We ran DFT (PBE) on LaAg<sub>2</sub>Sn [Fm-3m] and found that its rigidity modulus is 17 GPa and its modulus of elasticity in tension is 47 GPa.

We ran DFT (r2SCAN) on ReCo [Pmma] and found that its rigidity modulus is 156 GPa and its modulus of elasticity in tension is 398 GPa.

We ran r²SCAN+rVV10 on CaCuBi [P63mc] and found that its rigidity modulus is 27 GPa and its modulus of elasticity in tension is 65 GPa.

When Ir<sub>2</sub>InBi<sub>2</sub> [P6<sub>3</sub>/mmc] is calculated with DFT (r2SCAN), the rigidity modulus is 32 GPa and the modulus of elasticity in tension is 89 GPa.

We ran DFT (r2SCAN) on CmHf<sub>2</sub>Ta<sub>2</sub>C<sub>5</sub> [C2/m] and found that its rigidity modulus is 179.6 GPa and its modulus of elasticity in tension is 432 GPa.

When KSrRh<sub>4</sub>As<sub>4</sub> [P4/mmm] is calculated with DFT (r2SCAN), the rigidity modulus is 33 GPa and the modulus of elasticity in tension is 85 GPa.

When BaTm<sub>2</sub>NiO<sub>5</sub> [Immm] is calculated with DFT (PBE), the rigidity modulus is 71 GPa and the modulus of elasticity in tension is 181 GPa.

We ran DFT (r2SCAN) on Cs2CaTa2O7 [Imm2] and found that its rigidity modulus is 38 GPa and its modulus of elasticity in tension is 94 GPa.